First-principles data

## BeGeN₂ (Pna2₁), Ge on the Be site (Ge_{Be})
DFT-HSE06 results
remark: further charges may be stable
(+2/0) charge transition level above the VBM: 3.79 eV
(+2/0) charge transition level below the CBM: 1.23 eV